First-principles data

crystal	system	functional	remark	median over 5 cells of the minimum solution energy (relative to the free gas, negative if bound) [eV]
a-ZrSiO₄	one N2 molecule	r²SCAN on r²SCAN+rVV10 geometries	not checked against measurements; a learned potential made the glass	0.50
a-GeO₂	one triplet O2 molecule	PBE0-D3(BJ) on r²SCAN+rVV10 geometries	not checked against measurements; a learned potential made the glass; the search can miss sites where the gas takes an electron or reacts	-0.19